[HSE06 hybrid DFT] Pd2CaGeSi (I4mm, No. 107), (100)-oriented surface, 6.3 Å thick film (remark: doubtful: it includes the strain energy of another functional's geometry): surface energy per unit area = 1.1 J/m^2
[DFT (PBEsol)] Al2B2N3As (Cm, No. 8), (010)-oriented surface, 4.0 Å thick film (remark: doubtful: a label or description may not fit the structure that was computed): surface energy per unit area = 1.1 J/m^2
[r²SCAN+SOC] Y2TeS (P6_3/mmc, No. 194), (11-20)-oriented surface, 4.0 Å thick film (remark: doubtful: it includes the strain energy of another functional's geometry): surface energy per unit area = 0.8 J/m^2
[HSE06 hybrid DFT] Mo8W2Ta (C2/m, No. 12), (001)-oriented surface, 5.9 Å thick film (remark: doubtful: it includes the strain energy of another functional's geometry): surface energy per unit area = 3.8 J/m^2
[BEEF-vdW] Sn2SrTe3 (Immm, No. 71), (010)-oriented surface, 9.6 Å thick film (remark: doubtful: it includes the strain energy of another functional's geometry): surface energy per unit area = 0.3 J/m^2
[HSE06 hybrid DFT] GaAu2Mg (P6_3/mmc, No. 194), (10-10)-oriented surface, 3.8 Å thick film (remark: doubtful: it includes the strain energy of another functional's geometry): surface energy per unit area = 1.2 J/m^2
[HSE06 hybrid DFT] Pd2Pt8Rh (C2/m, No. 12), (100)-oriented surface, 6.8 Å thick film (remark: doubtful: it includes the strain energy of another functional's geometry): surface energy per unit area = 1.7 J/m^2
[DFT-LDA] FeTlS2 (C2/m, No. 12), (100)-oriented surface, 15.1 Å thick film (remark: not the ground state; doubtful: it includes the strain energy of another functional's geometry): surface energy per unit area = 0.3 J/m^2
[DFT (PBEsol)] Nb2W3Mo6 (C2/m), (110) surface, 8.8 Å film: surface energy per unit area = 3.3 J/m^2
[DFT-LDA] In4PAs3 (R-3m, No. 166), (10-10)-oriented surface, 3.4 Å thick film (remark: doubtful: it includes the strain energy of another functional's geometry): surface energy per unit area = 0.7 J/m^2
[HSE12s] Ga2Ir3La3 (Cmcm, No. 63), (110)-oriented surface, 7.8 Å thick film (remark: doubtful: it includes the strain energy of another functional's geometry): surface energy per unit area = 1.2 J/m^2
[r²SCAN+D3(BJ)-ATM] CdCaBaSb2 (Cmc2_1, No. 36), (100)-oriented surface, 4.7 Å thick film (remark: doubtful: it includes the strain energy of another functional's geometry): surface energy per unit area = 0.8 J/m^2
[r2SCAN meta-GGA] Zn3Ag4 (I4/mmm, No. 139), (100)-oriented surface, 7.6 Å thick film: surface energy per unit area = 1.1 J/m^2
[DFT (PBEsol)] Zr2Ta3C5 (I4/mmm), (110) surface, 9.1 Å film: surface energy per unit area = 1.6 J/m^2
[r2SCAN meta-GGA] Sr3AsBi (Pmmn, No. 59), (100)-oriented surface, 4.8 Å thick film: surface energy per unit area = 0.6 J/m^2
[r2SCAN meta-GGA] PtSnSe (Pca21), (100) surface, 6.3 Å film (remark: doubtful: it includes the strain energy of another functional's geometry): surface energy per unit area = 0.9 J/m^2